{"formula": "hydroxylated anatase TiO2(001), with 4.7 terminal OH per nm²", "case": "C atom (in C2H3O2; bonded to 2 O and C) of the adsorbed product of the step OH* + AcOH → OAc* + H2O, coverage 0.78 per nm²", "xc": "PBEsol ΔSCF on r2SCAN+rVV10 geometries", "remark": "not checked against measurements; the real surface's full reconstruction is left out; the product may have lower forms; less sure, as electrons probably drifted into a level that the hole pulls down", "BE(C 1s) − BE(C 1s, C bonded to 2 O and C in AcOH gas) [eV]": -1.02}
{"formula": "YAG (yttrium aluminum garnet)", "sg": "Ia3̄d", "case": "palladium at an interstitial site, Δμ_i = 0 for all elements, relative to the elemental phases", "xc": "rev-vdW-DF2 with HSE06 band edges", "remark": "a lower state may be missing; not checked against measurements", "defect formation enthalpy with the Fermi energy at midgap [eV]": 6.16, "q minimizing the formation energy E_f(q) at E_F = E_g/2 above the VBM [e]": 0.00}